Simulation summary

F_O in a-InGaZnO$_4$ (cooling rate 3 K/ps), oxygen site, original nearest neighbors: Ga 1.85 Å, Zn 2.03 Å, Zn 2.07 Å, Zn 2.09 Å by HSE06 (relaxed in HSE06) (remark: a learned potential made the glass; not checked against measurements; one site in one model) => ΔE for filling V_O with ½F$_2$ (q = 0 → +1, E$_F$ = E$_{CBM}$, negative if favorable) -4.69 eV, ΔE for filling V_O with ½F$_2$ (q = +2 → +1, E$_F$ = E$_{CBM}$, negative if favorable) -4.37 eV